Crystal & Space group & Case & Functional & Shortest Pd–Te bond length, q = 0 [Å] \\
\hline
rhombohedral Bi2Te3 & R-3m & interstitial Pd & DD-RSH-CAM & 2.66 \\